Calculated properties

At the LDA (VWN) level, rhombohedral AuAg (space group R$\bar{3}$m) shows a calculated energy gap of 0.0 eV. According to DFT-HSE06, tetragonal Ca$_4$BiTe$_2$Br (space group I4/mmm) has a calculated energy gap of 1.8 eV.